1. ZrPtSi in F-43m, cubic: r²SCAN E_form -1.14 eV atom⁻¹
2. Ga6AsSb5 in Cm, monoclinic: GGA-PBE (remark: doubtful: it includes the strain energy of another functional's geometry) E_form -0.18 eV atom⁻¹